Calculated properties

GaAlBN$_3$ (P3m1) | PBEsol | average volume per atom: 9 Å3/atom